{"formula": "monoclinic Sr2BiNbO6 (strontium bismuth niobium oxide)", "sg": "C2/m, no. 12", "case": "on the lattice of Ba2BiNbO6", "xc": "PBEsol", "computed band gap [eV]": 2.05}
{"formula": "tetragonal MgB2SiN4", "sg": "I-42m, no. 121", "xc": "PBEsol", "computed band gap [eV]": 2.79}
{"formula": "orthorhombic hafnium germanate", "sg": "Cmmm, no. 65", "case": "-1.2% biaxial strain in the (100) plane", "xc": "HSE06", "computed band gap [eV]": 3.47}
{"formula": "rhombohedral ZrNa2TeO6", "sg": "R-3, no. 148", "xc": "PBEsol", "computed band gap [eV]": 2.69}
{"formula": "Ruddlesden-Popper barium orthostannate", "case": "+1% uniaxial strain along [110]", "xc": "HSE06", "computed band gap [eV]": 4.40}
{"formula": "monoclinic ordered In0.5Al0.5Te", "sg": "Cm, no. 8", "xc": "HSE06", "computed band gap [eV]": 1.04}
{"formula": "monoclinic C4H4Cl2HgN2O", "sg": "P2_1/c, no. 14", "xc": "DSH+SOC", "computed band gap [eV]": 5.69}
{"formula": "rhombohedral MnB2GeO6", "sg": "R-3, no. 148", "case": "spins alternating (0001) planes", "xc": "HISS", "computed band gap [eV]": 6.46}
{"formula": "hexagonal Mo-Rh-Co compound MoRh3Co2", "sg": "P-6m2, no. 187", "xc": "HLE17", "computed band gap [eV]": 0.00}
{"formula": "M'-lutetium tantalate", "sg": "P2/c, no. 13", "case": "+1.5% biaxial strain in the (010) plane, other dimensions held", "xc": "HSE06", "computed band gap [eV]": 5.69}
{"formula": "tetragonal Zn2SnMg2Se5 (zinc tin magnesium selenide)", "sg": "I4mm, no. 107", "xc": "HSE06", "computed band gap [eV]": 0.00}
{"formula": "triclinic C4H5N3O5", "sg": "P-1, no. 2", "case": "at 1 GPa", "xc": "HISS", "computed band gap [eV]": 3.93}